Simulation summary

Within PET-OMat-S (machine-learned potential), WMo$_{8}$ in No. 139 is found to have a B$_{0}$ of 252 GPa.
Within PET-MAD-S 1.6 (machine-learned potential), Ga$_{4}$NP$_{2}$Sb in No. 6 is found to have a ΔE$_{f}$ of -0.19 eV/atom.
Within DFT-LDA, ScAu$_{6}$Bi in No. 123 (remark: doubtful: it includes the strain energy of another functional's geometry) is found to have a ΔE$_{f}$ of -0.25 eV/atom.
Sc$_{6}$YGaN$_{8}$ in No. 5 was studied in DFT-LDA (remark: doubtful: the gap is so narrow that the bands may be inverted), where its conduction-band effective mass equals 0.22 m0.